Calculated properties

Q: What does PET-OMat-S (machine-learned potential) give for BeO2 [Pa-3]?
A: The shear modulus (Hill average) is 114.5 GPa, the Young's modulus (Hill average) is 290.8 GPa, the elastic constant C11 is 278.5 GPa, the elastic constant C12 is 176.0 GPa, the elastic constant C44 is 194.6 GPa and the Poisson's ratio (Hill average) is 0.269.